DFT results

## Be₁₇Hf₂ (R3̄m, no. 166), substitutional Ta impurity at the Hf site, 1/4 substitution
r2SCAN+SOC results
energy of substitution: 0.48 eV